formula  symmetry  system  method  remark  result
chalcostibite copper antimony disulfide  #62  N on the S site, 4c site (0.12, 0.25, 0.32), most favorable growth conditions for this defect  r2SCAN+rVV10 with HSE06 band edges  further charges may be stable  formation energy with the Fermi level at midgap 2.16 eV
Na₃HoCl₆(101̄) surface  #14  terminated by Cl over Cl, from the bulk band edges  r2SCAN+rVV10  4f levels left out  EA 2.31 eV